Computed values

Q: What does r2SCAN+rVV10//rev-vdW-DF2 give for the elementary step SiH(CH3)3* → Si(CH3)3* + H* on Si-covered Mo(110) with 10.7 preadsorbed Si atoms per nm² (1.12 nm² cell) (remark: the same calculation in rev-vdW-DF2 missed its lab check on clean surfaces' barriers)?
A: The barrier height from the adsorbed reactant to the transition state is 0.10 eV and the transition-state level on the energy profile, with the gas-phase reactant as zero is -0.38 eV.

Task: estimate the optB88-vdW//rev-vdW-DF2 result for the elementary step cyclo[C(O)CHCHCHCHCH]* → cyclo[CCHCHCHCHCH]* + O* on the Rh(100) surface (remark: the same calculation in rev-vdW-DF2 missed its lab check).
Answer: barrier height from the adsorbed reactant to the transition state 1.55 eV

Q: What does r2SCAN+rVV10//rev-vdW-DF2 give for the elementary step CH3C(O)2CHCO* + * → CH3C(CH)(O)O* + CO* on Ir(100) (remark: the same calculation in rev-vdW-DF2 missed its lab check)?
A: The barrier height from the adsorbed reactant to the transition state is 0.95 eV.